First-principles data

Q: What does HSE give for PbSnBa2O6 in Fm-3m?
A: The conduction-band effective mass is 0.13 m_0.

Q: What does GGA-PBEsol give for LuAlTa2O8 in Cmmm (remark: doubtful)?
A: The conduction-band effective mass is 1.16 m_0.

Task: estimate the HSE result for Li5KH4At2 in C222 (remark: doubtful).
Answer: conduction-band effective mass 0.68 m_0

Task: estimate the PBEsol+D3(BJ)+U result for SnZnTeO6 in P312.
Answer: conduction-band effective mass 0.23 m_0

Task: estimate the HSE result for RhGaF6 in R-3.
Answer: conduction-band effective mass 1.61 m_0

Q: What does rSCAN give for GaAlSe5 in I-4 (remark: doubtful)?
A: The conduction-band effective mass is 0.64 m_0.

Q: What does optB88-vdW give for CsKLuInCl6 in R3?
A: The conduction-band effective mass is 0.96 m_0.

Q: What does mBJ give for Li2AcAlTeSe2S in P1 (remark: doubtful)?
A: The conduction-band effective mass is 0.90 m_0.

Q: What does r²SCAN+D3(BJ)-ATM give for GaCsTe2 in C2?
A: The conduction-band effective mass is 1.04 m_0.

Q: What does GGA-PBEsol give for VCsOBrCl3 in P1 (remark: doubtful)?
A: The conduction-band effective mass is 2.29 m_0.

Task: estimate the HSE result for TaGaO4 in Cmmm.
Answer: conduction-band effective mass 0.65 m_0

Task: estimate the GGA-PBEsol result for Zn2HgCd3Te5Se in Cm.
Answer: conduction-band effective mass 0.04 m_0

Task: estimate the DFT-LDA result for CdPb4Se2Te3 in R3m (remark: doubtful).
Answer: conduction-band effective mass 0.15 m_0

Task: estimate the GGA-PBEsol result for In6Sr4O12Te in I-43m.
Answer: conduction-band effective mass 0.40 m_0

Task: estimate the r²SCAN result for CdZn4S2Te3 in R3m.
Answer: conduction-band effective mass 0.16 m_0

Task: estimate the r²SCAN+rVV10 result for GeBi2SeTe3 in R3m (remark: doubtful: the gap is so narrow that the bands may be inverted).
Answer: conduction-band effective mass 0.17 m_0